DFT results

Formula & Symmetry & Case & Method & Remark & Result \\
\hline
monoclinic HfO2 & P21/c & Lu on Hf's site next to W on Hf's site, in its lowest form at each charge & DFT-HSE06 & the supercell may bias an open shell's anisotropy; not checked against measurements & lowest principal value of the elastic dipole (positive if it expands the crystal) (charge 0) -0.3 eV; middle principal value of the elastic dipole (positive if it expands the crystal) (charge 0) 0.3 eV; highest principal value of the elastic dipole (positive if it expands the crystal) (charge 0) 0.7 eV \\
m-zirconia & - & Zr-site Ti complexed with an O interstitial (Ti_Zr–O_i), most stable configuration of each charge state & DFT-HSE06 & the supercell may bias an open shell's anisotropy; not checked against measurements & lowest principal value of the elastic dipole (positive if it expands the crystal) (charge +1, Fermi level at the valence band top) -8.4 eV; middle principal value of the elastic dipole (positive if it expands the crystal) (charge +1, Fermi level at the valence band top) 4.2 eV; highest principal value of the elastic dipole (positive if it expands the crystal) (charge +1, Fermi level at the valence band top) 6.5 eV \\
wurtzite aluminum nitride & - & N-site S complexed with N-site S (SN–SN), most stable configuration of each charge state & DFT-HSE06 & not checked against measurements & lowest principal value of the elastic dipole (positive if it expands the crystal) (charge 0) 31.7 eV; middle principal value of the elastic dipole (positive if it expands the crystal) (charge 0) 37.5 eV; highest principal value of the elastic dipole (positive if it expands the crystal) (charge 0) 42.0 eV \\
4H-silicon carbide & - & Si-on-C antisite complexed with a C vacancy (SiC–VC), most stable configuration of each charge state & DFT-r2SCAN & not checked against measurements & lowest principal value of the elastic dipole (positive if it expands the crystal) (charge +2, Fermi level at the valence band top) 13.3 eV; middle principal value of the elastic dipole (positive if it expands the crystal) (charge +2, Fermi level at the valence band top) 22.0 eV; highest principal value of the elastic dipole (positive if it expands the crystal) (charge +2, Fermi level at the valence band top) 26.8 eV \\
monoclinic gallium oxide & - & Ga-site Be complexed with Ga-site Mg (BeGa–MgGa), most stable configuration of each charge state & DFT-r2SCAN & the supercell may bias an open shell's anisotropy; not checked against measurements & lowest principal value of the elastic dipole (positive if it expands the crystal) (charge -1, Fermi level at the valence band top) -7.8 eV; middle principal value of the elastic dipole (positive if it expands the crystal) (charge -1, Fermi level at the valence band top) -4.1 eV; highest principal value of the elastic dipole (positive if it expands the crystal) (charge -1, Fermi level at the valence band top) -1.2 eV \\
α-quartz silica & - & Si-site Mg complexed with a Li interstitial (Mg_Si–Li_i), most stable configuration of each charge state & DD-r²SCAN & not checked against measurements & lowest principal value of the elastic dipole (positive if it expands the crystal) (charge -1, Fermi level at the valence band top) 2.1 eV; middle principal value of the elastic dipole (positive if it expands the crystal) (charge -1, Fermi level at the valence band top) 2.1 eV; highest principal value of the elastic dipole (positive if it expands the crystal) (charge -1, Fermi level at the valence band top) 11.2 eV \\
sapphire (alumina) & - & Al-site Hf complexed with an Al vacancy (HfAl–VAl), most stable configuration of each charge state & DD-r²SCAN & the supercell may bias an open shell's anisotropy; not checked against measurements & lowest principal value of the elastic dipole (positive if it expands the crystal) (charge 0) 13.6 eV; middle principal value of the elastic dipole (positive if it expands the crystal) (charge 0) 22.2 eV; highest principal value of the elastic dipole (positive if it expands the crystal) (charge 0) 29.8 eV \\
rutile GeO2 & P42/mnm & Ga on Ge's site next to Ga on Ge's site, in its lowest form at each charge & DFT-HSE06 & the pair may not be bound; not checked against measurements & lowest principal value of the elastic dipole (positive if it expands the crystal) (charge -2, Fermi level at the valence band top) 10.3 eV; middle principal value of the elastic dipole (positive if it expands the crystal) (charge -2, Fermi level at the valence band top) 10.9 eV; highest principal value of the elastic dipole (positive if it expands the crystal) (charge -2, Fermi level at the valence band top) 13.5 eV \\
diamond cubic silicon & #227 & S substitutional complexed with a N interstitial (S_Si–N_i), most stable configuration of each charge state & DD-r²SCAN & - & lowest principal value of the elastic dipole (positive if it expands the crystal) (charge 0) -0.3 eV; middle principal value of the elastic dipole (positive if it expands the crystal) (charge 0) 2.5 eV; highest principal value of the elastic dipole (positive if it expands the crystal) (charge 0) 15.9 eV \\